Calculated properties

## an O vacancy in amorphous In-Zn oxide (In:Zn = 1:3), 153-atom sample no. 1
hybrid DFT (HSE06) results
remark: a learned potential made the glass; not checked against measurements; corrected for the glass's own relaxation
minimax barrier for long-range diffusion starting at the lowest-energy site, charge state +2: 1.51 eV

## clean GaN(0001)-2×2 with Ga adatoms, neutral Y atom on Ga's site, 1.05 nm² cell
RPBE//r2SCAN+rVV10 results
remark: r2SCAN+rVV10 missed its lab check; includes a rearrangement of the surface; the dopant has lost some of that site's bonds
E<sub>seg</sub>(5→adatom) (negative = favourable): 1.48 eV

## reaction Ru(cymene)* + O* → Ru(cyclo[C(CH(CH3)2)CHCHC(CH2)CHCH])* + OH* on Ru(0001), cymene: p-cymene
harmonic transition-state theory on r2SCAN+rVV10//rev-vdW-DF2 results
remark: the same calculation in rev-vdW-DF2 missed its lab check on barriers; an adsorbate's ring lies on the surface, and has nearly left its metal; no saddle, and the path may rise further
log10 of the reverse rate coefficient in s⁻¹ per surface site at 300 °C, for unit coverages of the reacting species: 0.3

## clean W(110) surface after uptake of 7.1 Br atoms/nm², 0.85 nm² surface cell
r2SCAN+rVV10 results
mean Bader charge before modification of surface W bonded to 1 Br of the added atoms: -0.07 e
mean atoms-in-molecules (AIM) Bader charge after the modification for surface W having 1 added Br in its coordination shell: 0.18 e
⟨d(W–W)⟩ of the intact back bonds before modification for surface W bonded to 1 of the added Br atoms: 2.717 Å
average length of the unbroken W–W back bonds after surface modification, for surface W atoms with 1 added Br attached: 2.709 Å

## Si<sub>0.5</sub>Ge<sub>0.5</sub>(100) with OH on the Si atom and H on the Ge atom of every dimer, alternating sides along the row, band of the Ge-H stretch of GeH bonded to three Si (one mode per cell) at the reacting site before the step O-H* + HfCl4 → O-HfCl3* + HCl, cell area 1.2 nm²
rev-vdW-DF2 results
remark: one random arrangement of the alloy
harmonic vibrational frequency: 1956 cm-1

## m-HfO<sub>2</sub>, defect pair of a substitutional Sc impurity at the Hf site and a substitutional Ta impurity at the Hf site, charge -1, spin 1/2, about C1 symmetry, nucleus: O with 1 Ta at 2.02 Å and 2 Hf at 2.07 to 2.12 Å, 2.02 Å from the atom with the most spin
hybrid DFT (HSE06) results
remark: the sign means little, as η is near 1
electric quadrupole interaction constant eQV_zz/h of O-17: -1.59 MHz
EFG asymmetry parameter η: 0.90

## AlN(10-10) slab whose top Al atoms each carry one NH<sub>2</sub> and whose top N atoms each carry one H, recoil ejection of NH2 from the surface, NH<sub>2</sub> recoiling as a unit along the outward normal, bound to the surface by 1 N–Al bond, its N initially 0.77 Å below the uppermost atom, 0.93 nm² supercell at 0 K
PBEsol on r2SCAN geometries results
remark: not checked against measurements
energy required to fully detach neutral NH<sub>2</sub> without re-optimisation of either fragment: 4.96 eV

## interstitial C at the Si-terminated CoSi<sub>2</sub>(111)–N-terminated WC-type TaN(0001) coincidence boundary, areal solute density 1/0.86 nm⁻², commensurate 7:12 surface cells, θ = 10.9°, ε(TaN) = -2.2%, -2.2%
RPBE results
remark: not checked against measurements; an idealized interface, with no sites tried inside the TaN; it's nearly two separate defects in one place; a lower structure may exist; the clean interface may be only metastable
segregation energy from its most stable form, which pushes one Co off its site into an interstice, in bulk CoSi2 (negative if bound) (most stable site): -2.46 eV

## zinc-blende GaAs in F-43m, C on As's site next to Ga on As's site, charge +1, Cs symmetry, local vibrational mode: the highest of 3
DFT (r2SCAN) results
remark: the structure may be metastable in r2SCAN; the ground state's spin is unsure
harmonic isotope shift ν(¹³C) − ν(¹²C) for substitution of the defect C atom: -21.1 cm-1

## a single Co adatom on Ta(110) with Ni in a quarter of its top layer
r2SCAN+rVV10 results
remark: not checked against measurements; the adatom is metastable, as it's lower once it enters or rearranges the surface; it may sink or react before it hops; the adatom is partly embedded, or the surface buckles under it; functionals disagree on its spin; the slab's magnetism may be an artefact; the added element's arrangement is assumed
surface migration energy by the hopping mechanism, easiest direction: 0.965 eV
exchange diffusion barrier with a surface atom: 0.270 eV

## HF adsorbed on Rh(111) already carrying 9.9 F adatoms per square nanometre, surface cell area 1.01 nm²
r2SCAN+rVV10//rev-vdW-DF2 results
remark: the same calculation in rev-vdW-DF2 missed its lab check on clean surfaces; an adsorbed state may be short-lived; the slab's lower magnetic state isn't used
adsorption energy E<sub>ads</sub> (negative = bound): -0.92 eV

## cleavage of CH<sub>3</sub>N(CH<sub>2</sub>)CH<sub>3</sub>* into CH<sub>3</sub>N(CH<sub>2</sub>)CH<sub>2</sub>* and H* on the Al/Cu-terminated (101) surface of θ-phase CuAl<sub>2</sub>
harmonic transition-state theory on r2SCAN+rVV10//rev-vdW-DF2 results
remark: the same calculation in rev-vdW-DF2 missed its lab check on barriers
decadic logarithm of the forward rate coefficient in s⁻¹ at 200 °C: 3.6
decadic logarithm of the forward rate coefficient in s⁻¹ at 300 °C: 5.4
decadic logarithm of the forward rate coefficient in s⁻¹ at 400 °C: 6.7
log10 of the reverse rate coefficient in s⁻¹ per surface site at 300 °C, for unit coverages of the reacting species: 8.9

## (101) surface of α-cristobalite SiO<sub>2</sub> with 4.9 Q³ silanols/nm², band of the antisymmetric Si-O stretch of O bonded to two Si (one mode per cell) at the reacting site before the step O-SiH3* + H2O → O-SiH2(OH)* + H2 (earlier: SiH3(NiPr2) binds at O-H and loses NiPr2 as HNiPr2), cell area 1.6 nm²
DFT (PBEsol) results
remark: not checked against measurements
I<sub>IR</sub> per cell (E ⊥ surface): 240 km/mol

## 16-formula-unit cell of α-PbO<sub>2</sub>-phase TiO<sub>2</sub> containing 1 Mg and 2 Sb in place of Ti atoms, lowest in energy of the arrangements tried, cell shape and volume relaxed
r2SCAN+rVV10 results
remark: this method missed its lab check; the rutile cell can't hold a distortion that may lower it; these methods wrongly put other TiO2 phases below rutile; the α-PbO2-type cell's phonons weren't tested
E − E<sub>rutile</sub>: -10.4 meV per formula unit

## HfO<sub>2</sub>:Ca (Pca2₁, 6.25% cation-site substitution, 3.12% of O sites vacant for charge balance), (001)-oriented film at +2% biaxial strain, single Hf<sub>30</sub>Ca<sub>2</sub>O<sub>62</sub> special quasirandom structure, lowest unconstrained polarization-switching path found for 32 formula units
DFT (PBEsol) results
remark: not checked against measurements; the path passes a structure below both polar states; its saddle is one of uniform reversal
polarisation switching barrier: 31.2 meV per formula unit

## W–O bond cleavage in WO<sub>2</sub>(OH)-OWO<sub>2</sub>OH (a cluster model of WO<sub>3</sub>) by H<sub>3</sub>PO<sub>4</sub> in aqueous solution, 1 extra explicit water, etchant concentration 1 mol dm⁻³, route on which the metal binds the new group first
LC-ωPBE-D3(BJ)/SMD//B3LYP-D4 results
remark: this method missed its lab check; includes the metal's uptake of water; the metal may hold too few waters; forms with a further bridge, which can be much lower, were left out
ΔG of the reactant complex vs. separated reactants (25 °C): -14.6 kJ/mol
G(TS1) − G(separated reactants) for W–O formation at 25 °C: -13.6 kJ/mol
ΔG for forming the first intermediate, with the bond unbroken and a new non-water ligand on the metal, from the separate reactants at 25 °C: -35.0 kJ/mol
Gibbs energy of the W–O bond-forming transition state (TS2) at 25 °C measured from the reactants at infinite separation: -18.6 kJ/mol
Gibbs free energy of the second intermediate (bond intact, new non-water ligand on the metal) relative to the separated reactants at 25 °C: -24.5 kJ/mol
ΔG(TS3, W–O cleavage) vs. separated reactants at 25 °C: 3.3 kJ/mol

## MgO, defect pair of a substitutional B impurity at the Mg site and a substitutional Na impurity at the Mg site, charge -1, spin 1/2, about Cs symmetry, nucleus: O with 1 B at 1.52 Å, 4 Mg at 2.08 to 2.44 Å and 1 Na at 2.19 Å, 1.52 Å from the atom with the most spin, mean of 2 alike
hybrid DFT (HSE06) results
¹⁷O A-tensor eigenvalue of smallest magnitude: -55.3 MHz
¹⁷O HFC principal value A<sub>ii</sub> (second largest in magnitude): -55.7 MHz
¹⁷O principal hyperfine coupling constant (largest in magnitude): -73.3 MHz
core-polarization contribution to the ¹⁷O isotropic hyperfine coupling constant: 2.63 MHz

## amorphous In-Ga-Zn oxide (In:Ga:Zn = 1:4:1), Ga atom (neighbours O at 1.84, 1.86, 1.88 and 1.89 Å; nearest metal Ga at 3.14 Å; 4.95 Å from the defect) at an O vacancy with one H 3.0 Å away (charge 0; as a hydroxyl; the missing O was bonded to 1 In and 2 Ga; the metals nearest to the vacant site are Ga at 1.4 Å, In at 1.7 Å, Ga at 1.7 Å, Ga at 3.3 Å and Ga at 3.4 Å)
LAK on r2SCAN geometries results
remark: a learned potential made the glass; it may ionize in a larger cell
atomic s spin population ρ<sub>s</sub> in the PAW sphere: 0.011 electrons
atomic p spin population (PAW sphere): 0.006 electrons
d spin density integrated over the atom's PAW sphere: 0.001 electrons

## reaction Co(Me-amd)2* → Co(CH3NC(CH3)NCH2)(Me-amd)* + H* on Co/Si-terminated CoSi(100) precovered with 2.6 Me-amd per nm², 1.56 nm² cell, Me-amd: N,N'-dimethylacetamidinate
r2SCAN+rVV10//rev-vdW-DF2 results
remark: the same calculation in rev-vdW-DF2 missed its lab check on clean surfaces' barriers; the surface itself rearranges; the energy of spin polarization is rev-vdW-DF2's; the layer rearranges into a higher form than its reference, and a lower one may exist; any barrier to entering the layer is left out; the slab's lower magnetic state isn't used; may be bound too weakly, as this method favours another spin
E<sub>a</sub>,app (from the gas-phase reactant): -0.50 eV

## amorphous InGaZnO<sub>4</sub> slab bearing 6.9 OH per square nanometer of surface, band of the antisymmetric Si-C stretch of CH3 bonded to Si (mixed with the rock of CH3 bonded to Si; skeletal bend at Si bonded to two C and two O; one mode per cell) at the reacting site after the step O-H* + O-SiMe2(NMe2)* → (O)2SiMe2* + HNMe2 (earlier: SiMe2(NMe2)2 binds at O-H and loses NMe2 as HNMe2), cell area 1.2 nm²
DFT (PBEsol) results
remark: not checked against measurements; one small patch, and a learned potential made the glass; the product may have lower forms
I<sub>IR</sub> per cell (E ⊥ surface): 26 km/mol

## amorphous oxide with a metal composition of In:Ga:Zn = 1:3:6, Zn atom (bonded to 4 O; 2.40 Å from the defect) at interstitial H (charge -1; as H on metal; nearest metals Zn at 1.7 Å, Zn at 1.8 Å, Zn at 1.9 Å, Zn at 2.4 Å and Ga at 3.1 Å)
LAK on r2SCAN geometries results
remark: such values missed their lab check; a learned potential made the glass; usually not the lowest form at this charge; includes a lasting rearrangement of the glass
⁶⁷Zn quadrupole coupling C_Q (eQV_zz/h): 19.0 MHz

## C in #227, Li at a substitutional site, charge -1, spin 1, about Cs symmetry, nucleus: C with 4 C at 1.53 to 1.55 Å, 2.38 Å from the atom with the most spin, mean of 4 alike
hybrid DFT (HSE06) results
¹³C isotropic hyperfine parameter a<sub>iso</sub>: 14.1 MHz
dipolar part of the ¹³C hyperfine interaction, (A∥ − A<sub>iso</sub>)/2: 2.40 MHz
∫(ρ↑ − ρ↓) dV over the atom's Voronoi cell: 0.035 electrons
s contribution to the site's PAW-sphere spin magnetisation: 0.004 electrons
PAW-sphere p spin population of the atom: 0.023 electrons

## amorphous oxide with a metal composition of In:Ga:Zn = 5:1:3, O atom (bonded to 4 In; 3.47 Å from the defect) at an O vacancy (charge +2; the missing O was bonded to 2 In and 2 Zn; nearest metals Zn at 1.8 Å, Zn at 2.0 Å, In at 2.4 Å, In at 2.4 Å and Ga at 3.1 Å)
DFT (r2SCAN) results
remark: such values missed their lab check; a learned potential made the glass; includes a lasting rearrangement of the glass
¹⁷O C_Q: -3.71 MHz
EFG asymmetry parameter η: 0.88

## Si, defect pair of Se at a substitutional site and interstitial O, charge +1, spin 1/2, about Cs symmetry, nucleus: Si with 4 Si at 2.35 to 2.37 Å, 5.82 Å from the atom with the most spin, mean of 2 alike
hybrid DFT (HSE06) results
remark: probably depends on the cell's size; the isotropic part lacks core polarization
²⁹Si isotropic hyperfine coupling constant: -18.1 MHz
²⁹Si anisotropic HFCC A<sub>aniso</sub> (A∥ = A<sub>iso</sub> + 2A_aniso): -0.54 MHz